Computed values

zinc-blende gallium arsenide, Ti in an interstitial position (Tiᵢ), charge +2, spin 1, about C3v symmetry, nucleus: As with 4 Ga at 2.48 to 2.52 Å and 1 Ti at 2.87 Å, 2.87 Å from the atom with the most spin, mean of 3 alike by HSE => ⁷⁵As nuclear quadrupole coupling constant -28.0 MHz, electric field gradient asymmetry parameter 0.15, ∫(ρ↑ − ρ↓) dV over the atom's Voronoi cell 0.055 electrons, s-projected spin magnetization within the atom's PAW sphere 0.001 electrons, integrated p spin density inside the atomic PAW sphere 0.022 electrons